TaSn2PtSe8 [P3m1]; BEEF-vdW; electronic DOS in a window of about ±0.4 eV centered on the Fermi energy 0.220 states/eV per atom
tetragonal FeInRh2 [P4/mmm, no. 123], up-up-down magnetic order; LDA; electronic DOS in a window of about ±0.4 eV centered on the Fermi energy 0.964 states/eV per atom; spin polarization P close to the Fermi level -24.88 %; largest on-site spin moment 3.202 μB; total energy with respect to the ferromagnetically initialised state -38.66 meV per Fe atom
BaNbSb2O8 [P-3m1], on the lattice of BaNbP2O8; r2SCAN; electronic DOS in a window of about ±0.4 eV centered on the Fermi energy 0.238 states/eV per atom
tetragonal Ge4HfTa4TiZr2 [P4mm, no. 99], uniaxial ε_[100] = +2%, ε⊥ = 0; OFR2; electronic DOS in a window of about ±0.4 eV centered on the Fermi energy 0.546 states/eV per atom